Calculated properties

Task: estimate the HSE06-D3(BJ)//r2SCAN+rVV10 result for the ligand transfer O* + SF4 → O-SF3* + F*, which hands F to a top Cu atom (originally bonded to 1 O) on bare Cu2O(111) (1.24 nm² cell) (remark: not checked against measurements; a barrierless path may exist; its electronic state is in doubt; much of the barrier may be the way back from a partly reacted state; other bonds change too).
Answer: barrier height for the reverse reaction 1.72 eV

Q: What does r²SCAN give for an extra Al atom in amorphous La2O3 (charge +3, mean over cells) (remark: not checked against measurements; a learned potential made the glass; may be too low, as a lower state was found; a lower path may be missing)?
A: The energy barrier to migrate 10 Å from the most stable site is 5.83 eV.

Task: estimate the r2SCAN+rVV10 result for H2O adsorbed on fluorinated α-Al2O3(0001) with 5.1 terminal F and 5.1 bridging F per nm² (not dissociated, surface concentration 0.73E14 cm-2) (remark: not checked against measurements; a bond of the surface opens).
Answer: ΔE_ads (negative means binding) -1.46 eV

Q: What does rev-vdW-DF2 give for the reaction Al(CH3CH(CH2)CH3)Cl2* → Al(CH3CH(CH2)CH3)Cl* + Cl* on Al-terminated Al3Ti(110)?
A: The Al-Cl bond length in the transition state (breaking bond) is 3.25 Å, the transition-state imaginary-mode wavenumber with immobile slab atoms, sign dropped is 63 cm⁻¹, the net atomic Bader charges summed over the adsorbate in the transition state is -1.34 e and the change in forward activation energy on including zero-point energy is -0.01 eV.

Task: estimate the optB86b-vdW on r2SCAN geometries result for dissolved W in ZrN (Fm-3m) (rich limits set by the pure elements or spontaneous vacancies, ignoring other compounds) (remark: not checked against measurements).
Answer: activation energy for interstitial diffusion at equilibrium under Zr-rich conditions, referenced to the most stable site 8.73 eV and activation energy for interstitial diffusion at equilibrium under N-rich conditions, referenced to the most stable site 11.55 eV

Q: What does r2SCAN+rVV10 on rev-vdW-DF2 geometries give for an ordered monolayer of the thiol C11H24OS (R-SH → RS* + ½ H2, R = 11-hydroxyundecyl) on bare TiN(100) (3.2 molecules per nm², 2 per cell) (remark: not checked against measurements)?
A: The energy of reaction per attached molecule starting from the unfunctionalised substrate and the gas (negative if downhill) is -2.29 eV and the φ (uncoated substrate) is 2.79 eV.

Task: estimate the ωB97M-V/SMD//B3LYP-D4 result for the aqueous cleavage of the Si-O bond of Si(CH3)2-O in the ring Si(CH3)2O(SiH2O)2 (a cluster model of a low-k organosilicate) by OH⁻ (1 M etchant, 3 more waters treated explicitly, associative channel) (remark: this method missed its lab check).
Answer: Gibbs energy of activation at 25 °C taken as the largest increase from the reactants or any preceding minimum 58.6 kJ/mol, log10 of the pseudo-first-order Eyring rate constant per bond in s⁻¹ at 25 °C and 1 mol/L etchant 2.5 and log k2 (Eyring, per bond, k2 in M⁻¹ s⁻¹, 25 °C, infinite dilution) 2.5

Q: What does rev-vdW-DF2 give for atomic Rh adsorbed on Si-terminated MnP-type RhSi(011) (axes b < a < c)?
A: The smallest bond length between Rh of the adsorbate and Si of the surface is 2.22 Å and the shortest Rh_ads–Rh_surf distance is 2.66 Å.

Task: estimate the r2SCAN + a Boltzmann size-effect model result for MgCu4In (F-43m) (averaged over orientations, single crystal with fully diffuse surfaces) (remark: not checked against measurements; its bulk resistivity comes from a calculation that missed its lab check).
Answer: resistivity of a 5 nm wide square wire at 295 K 26.4 μΩ-cm, resistivity of a 10 nm wide square wire at 295 K 17.5 μΩ-cm, resistivity of a 20 nm wide square wire at 295 K 13.0 μΩ-cm and resistivity of a 50 nm wide square wire at 295 K 10.4 μΩ-cm

Q: What does r2SCAN with semicore states give for a Zn atom (bonded to 4 O at 1.89 to 2.13 Å) in a-InGaZnO (In:Ga:Zn = 2:1:1) (defect-free, melt-quenched sample 2) (remark: such values missed their lab check; a learned potential made the glass)?
A: The ⁶⁷Zn quadrupole coupling C_Q (eQV_zz/h) is 30.0 MHz.

Task: estimate the PBE0-D3(BJ)//ωB97X-D3(BJ) result for the gas-phase dissociative electron attachment e⁻ + AlH2(hmds) → AlH(hmds) + H⁻ (hmds: bis(trimethylsilyl)amido) (remark: not checked against measurements).
Answer: thermochemical threshold Eth(0 K) 2.81 eV

Task: estimate the r2SCAN+rVV10 result for tetragonal HfO2 (P42/nmc) whose cation sites are 6.25% La and 6.25% Y and whose O sites are 3.12% vacant for charge compensation (unstressed, disorder represented by a single Hf28La2Y2O62 quasirandom cell) (remark: this method missed its lab check; the tetragonal cell is distorted, and is tetragonal only on average).
Answer: ΔE relative to the polar Pca2_1 phase -2.5 meV per formula unit

Task: estimate the CCSD(T)//ωB97X-D3(BJ) result for the gas-phase dissociative electron attachment e⁻ + BHMeCl → BHMe⁻ + Cl (remark: not checked against measurements).
Answer: thermochemical threshold Eth(0 K) 5.24 eV

Q: What does r²SCAN give for the complex stacking fault on (1 1 1) with displacement vector 1/6[1 1 -2] in L12 Al3Lu?
A: The maximum interstitial hole radius, hole centre to nearest atom centre is 2.08 Å.

Q: What does HSE06 give for the vacancy-oxygen pair (VSi–OC) in β-silicon carbide (3C polytype, charge +1, spin 3/2, about C3v symmetry, nucleus: Si with 4 C at 1.88 to 1.89 Å, 4.6 Å from the atom with the most spin, mean of 3 alike) (remark: a state with opposed spins is lower; not HSE06's ground state)?
A: The Voronoi spin population of the atom is 0.007 electrons, the s-projected spin magnetization within the atom's PAW sphere is 0.001 electrons, the p-projected spin magnetization within the atom's PAW sphere is 0.003 electrons and the atomic d spin population ρd (PAW sphere) is 0.001 electrons.

Task: estimate the PBE0-D3(BJ)//ωB97X-D3(BJ) result for SiH2Cl2 + SiCl2 → SiHCl2SiHCl2 (insertion, gas phase) (remark: the same calculation in ωB97M-V missed its lab check on activation energies).
Answer: activation enthalpy ΔH‡ at 298 K for the singlet pathway from isolated reactants 45.6 kJ/mol

Task: estimate the scalar-relativistic Hartree-Fock result for a single gas-phase pair of neutral Xe and Ba atoms (lowest state found, E(AB) − E(A) − E(B)) (remark: not checked against measurements).
Answer: interaction potential at an internuclear distance of 0.35 Å 10662.1 eV, interaction potential at an internuclear distance of 0.4 Å 7394.5 eV, interaction potential at an internuclear distance of 0.45 Å 5298.7 eV, interaction potential at an internuclear distance of 0.5 Å 3862.8 eV, interaction potential at an internuclear distance of 0.6 Å 2135.0 eV and interaction potential at an internuclear distance of 0.7 Å 1312.7 eV

Q: What does LC-ωPBE-D3(BJ)/SMD//B3LYP-D4 give for the aqueous cleavage of the Si-O bond of SiF-O at a corner of the cage Si4O6, whose other corners bear H (a cluster model of SiO2) by H3PO4 (1 M etchant, 3 more waters treated explicitly, associative channel) (remark: this method missed its lab check)?
A: The Gibbs energy of activation at 25 °C taken as the largest increase from the reactants or any preceding minimum is 36.7 kJ/mol and the log10 of the pseudo-first-order Eyring rate constant per bond in s⁻¹ at 25 °C and 1 mol/L etchant is 6.4.

Task: estimate the ωB97M-V//ωB97X-D3(BJ) result for the gas-phase ion-pair formation e⁻ + AlMe(NMe3) → Al(NMe3)⁺ + CH3⁻ + e⁻ (remark: not checked against measurements).
Answer: thermochemical threshold Eth(0 K) 7.42 eV

Task: estimate the r²SCAN result for Pca2₁ Hf0.5Zr0.5O2 with 6.25% Ti on the cation sites (-1% biaxially strained (111) film, disorder represented by a single Hf15Zr15Ti2O64 SQS, concerted polarization flip, polar and spacer layers exchanging roles) (remark: the same calculation in r2SCAN+rVV10 missed its lab check; another path to the same state is lower; real films switch at far lower fields).
Answer: Ec,int from the path's maximum slope, forward direction 8.9 MV/cm and backward-switching intrinsic Ec, from the steepest gradient of the energy–polarization path 8.6 MV/cm

Q: What does rev-vdW-DF2 give for Ru(PF3)4 adsorbed on the (100) facet of RuAl with Al as the terminating layer (remark: some starts fell apart, so it may be short-lived)?
A: The smallest bond length between F of the adsorbate and Al of the surface is 1.92 Å, the length of the longest Ru-P bond within the adsorbed species is 2.21 Å and the length of the longest F-P bond within the adsorbed species is 1.87 Å.

Q: What does r2SCAN+rVV10 give for the reaction Ga(acac)* + 2 F* → Ga vacancy + GaF2(acac)(g) at a top Ga atom (originally bonded to 3 F and 2 O) on fluorinated β-Ga2O3(010), with 11.6 F per nm² (1.37 nm² cell) (remark: not checked against measurements; the surface is metastable, as it has a lower form)?
A: The energy change on desorption of the etch product is 4.94 eV.

Q: What does r2SCAN ΔSCF give for a Zn atom (neighbours O at 1.92, 1.94 and 2.00 Å; H at 1.62 Å; nearest metal Ga at 2.98 Å; 1.62 Å from the defect) at interstitial H (charge -1; as H on metal; nearest metals Zn at 1.6 Å, In at 1.8 Å, Ga at 2.5 Å, Zn at 3.0 Å and In at 3.2 Å) in InGaZnO4 (amorphous, quench rate = 270 K/ps) (remark: not checked against measurements; a learned potential made the glass; usually not the lowest form at this charge; without the cell's charged background, about 0.2 eV higher per unit of positive charge)?
A: The Zn 2p core-level binding energy shift relative to the Zn average in the defect-free film is 0.07 eV.

Task: estimate the r2SCAN-D4//PBE0-D3(BJ) result for the gas-phase reaction GeMe3(OMe) → GeHMe3 + HCHO (remark: not checked against measurements).
Answer: single-step enthalpy barrier at 298 K 251.5 kJ/mol